Computed values

We ran PBEsol+DMFT on a (110) surface slab of MoMnAs (with a thickness of about 8 Å, orientation given in the ordered crystal's own axes) and found that its maximum dynamically screened moment of a d shell in the paramagnetic state is 1.288 Bohr magnetons, its maximum instantaneous local moment of a d shell is 2.353 Bohr magnetons and its mass enhancement m*/m is 1.949. When neutral Ag$_{\mathrm{In}}$ (site 2 of 2) in tetragonal NaAgIn$_2$Te$_4$ [No. 82] (supercell size: 32 atoms) is calculated with r2SCAN (remark: doubtful: the moment doesn't fit the electron count, so bands are partly filled on this k-mesh), the total magnetization of the cell is 1.208 Bohr magnetons and the maximum atom-resolved spin moment is 0.121 Bohr magnetons. When orthorhombic Cu$_2$HgGeTe$_2$S$_2$ [No. 42] is calculated with r2SCAN, the mixing enthalpy with respect to I$\bar{4}$2m Cu$_2$HgGeS$_4$ and I$\bar{4}$2m Cu$_2$HgGeTe$_4$ is 48.78 meV/atom. When a tetragonal Zr$_2$NbSi$_2$(101) slab [No. 127] (11.4 Å thick layer) is calculated with PBEsol, the work function φ is 3.71 eV.